DFT results

crystal; symmetry; case; method; remark; result
Sb_4 cluster on the hydroxylated (-111) surface of monoclinic HfO2 with 2.3 nm⁻² terminal OH and 2.3 nm⁻² bridging OH; -; without surface reaction; PBEsol; "the same calculation in r2SCAN+rVV10 missed its lab check; the flat form isn't level"; energy of the heaped or upright form less the flat-lying form -0.98 eV
A-lanthana; -; Ge_{La} center, spin-polarized, total moment 1 μB at charge state -2 and 0 μB at charge state -3; HISS; "one charge is never the lowest (negative U); it has rearranged away from the named sites; such values missed their lab check"; "relaxation energy (charge -2, from the geometry of charge -3) 0.95 eV; Huang Rhys factor (charge -2, from the geometry of charge -3) 37; effective phonon energy (charge -2, along the -2/-3 configuration coordinate) 20 meV; relaxation energy (charge -3, from the geometry of charge -2) 1.00 eV; Huang Rhys factor (charge -3, from the geometry of charge -2) 36; effective phonon energy (charge -3, along the -2/-3 configuration coordinate) 22 meV"
the first transition state in the aqueous cleavage of the Zn-S bond of Zn(OH)(H2O)2-SH (a cluster model of ZnS) by HCl; -; "3 further explicit waters, etchant at 1 mol/L, its parts already together, a path on which the metal first binds the new group; at this point: Zn-Cl forms"; B3LYP-D4/C-PCM; -; "Zn-S distance (bond to the leaving group) 2.263 Å; magnitude of the imaginary frequency 76 cm-1; Zn-Cl distance (forming bond) 2.989 Å; angle between the forming bond and the bond to the leaving group 96 degrees"
aluminum arsenide; F-43m; Mn_Al substitutional defect at a 30° Shockley partial with Al core, Burgers vector 1/6⟨112⟩, line along ⟨110⟩, glide plane (111), core structure: glide set, with its core atoms paired along the line, one defect per 16.1 Å of line; r2SCAN; this method missed its lab check in Si; binding energy to the dislocation (positive if they attract, charge 0) 0.91 eV
a-In-Ga-O (cation ratio In:Ga = 1:5); -; "O atom (bonded to 1 In and 2 Ga; 3.53 Å from the defect) at an O vacancy (charge 0; the missing O was bonded to 1 In and 2 Ga; nearest metals Ga at 1.5 Å, In at 1.8 Å, Ga at 2.3 Å, Ga at 3.2 Å and Ga at 3.4 Å)"; r2SCAN; "such values missed their lab check; a learned potential made the glass"; "quadrupole coupling C_Q of ¹⁷O 5.65 MHz; field-gradient asymmetry η 0.49"
SiCH3 on Si-precovered (11.8 nm⁻²), Si-terminated TaSi2(10-12); -; 1.53 nm² surface supercell; rev-vdW-DF2; the surface itself rearranges; "shortest bond from adsorbate Si to surface Si 2.34 Å; C-H bond length within the adsorbate 1.10 Å; C-Si bond length within the adsorbate 1.89 Å"
H interstitial close to the Si(001)/Al2O3 interface; -; within amorphous Al2O3, 1.0 Å from interface 2 (Si (001), lower face, against Al2O3), bonding to 1 O for Q = +1 and to 1 Si for Q = -1; HSE06; "one site in one model; its depth differs with its charge; this method missed its lab check; includes rebonding"; mass-weighted displacement ΔQ between the charge states (+1/-1) 8.6 amu^½ Å
F-terminated Si(100)-(2×1) (one F per dimer atom); -; one impact of a neutral 75 eV Ar atom, incident along the surface normal, on a trajectory passing 1.31 Å from the Si atom 2.5 Å below the top and 0.63 Å from the Si atom 3.9 Å below the top, substrate at 0 K, depth measured down from the topmost host atom, negative above it; r2SCAN molecular dynamics; one trajectory, not a mean; kinetic energy of the projectile (at 550.6 fs) 0.08 eV
a-In-Zn-O (cation ratio In:Zn = 5:1); -; "O atom (neighbours In at 2.13 Å (which has 5 O), In at 2.16 Å (5 O), In at 2.20 Å (6 O), In at 2.42 Å (6 O); 3.38 Å from the defect) at an O vacancy holding two H (charge 0; as two H on metals; the missing O was bonded to 2 In and 1 Zn; nearest metals Zn at 2.0 Å, In at 2.2 Å, In at 2.5 Å, Zn at 2.7 Å and In at 3.5 Å)"; r2SCAN; "such values missed their lab check; a learned potential made the glass; includes a lasting rearrangement of the glass"; "quadrupole coupling C_Q of ¹⁷O -1.92 MHz; field-gradient asymmetry η 0.63"
monolayer MoS2 capped with amorphous HfO2; -; "O atom (bonded to 3 Hf at 2.07 to 2.24 Å; 0.0 Å from the defect's centre; 1.5 Å into the amorphous HfO2 from the interface) at an O dangling bond (backed by three Hf) (charge -1; 1.5 Å into the amorphous HfO2 from the interface) in a stack"; PBEsol ΔSCF on HSE06+D3(BJ) geometries; "atoms' shifts narrowly missed their lab check; one small model of the interface"; "core-level O 1s binding-energy shift (relative to the mean line inside the amorphous HfO2 without the defect) -1.16 eV; initial-state part of the O 1s shift (relative to the mean line inside the amorphous HfO2 without the defect) -0.95 eV; final-state (screening) part of the O 1s shift (relative to the mean line inside the amorphous HfO2 without the defect) -0.21 eV"
the reaction SiH2Cl2* → SiH2Cl* + Cl* on Si-terminated NbSi2(10-12) precovered with 16.3 F per nm²; -; 1.53 nm² cell; harmonic transition-state theory on rev-vdW-DF2; "this method missed its lab check on clean surfaces' barriers; the surface itself rearranges; the layer rearranges into a lower form than its reference; it may split as it lands; the layer has a lower arrangement that the search missed; the barrier may be far too high, as the path may not begin at the reactant's lowest pose; counts from the reactant's rearranged layer; the top may be too high, as its layer is in a higher form than the reactant's; may include a further rebuilding of the surface"; "log10 of the forward rate constant in s⁻¹ (200 °C) -45.7; log10 of the forward rate constant in s⁻¹ (300 °C) -35.6; log10 of the forward rate constant in s⁻¹ (400 °C) -28.5"
dissociation of adsorbed WOCl4 into adsorbed WOCl3 and Cl on W-covered, Si-terminated tetragonal WSi2(112) (18.5 W nm⁻²); -; 1.24 nm² surface supercell; rev-vdW-DF2; "this method missed its lab check on clean surfaces' barriers; the layer is metastable; further bonds break past the saddle"; energy of the transition state relative to the gas-phase reactant -7.20 eV